With ωB97M-V//r2SCAN+rVV10, we obtain for the reaction O-H* + CoCp(CO)2 → O-Co(CO)2* + CpH (CoCp(CO)2 = dicarbonyl(cyclopentadienyl)cobalt) on a-HfO$_{2}$ (6.7 OH/nm²) (A = 1.19 nm² per cell) (remark: not checked against measurements; one patch of a glass that a learned potential made; other bonds change too) a reaction energy from the separated reactants to the adsorbed products of 0.50 eV, a reaction energy to the fully separated products, referenced to the separated reactants of 0.57 eV and an energy cost of desorbing the volatile by-product of 0.07 eV.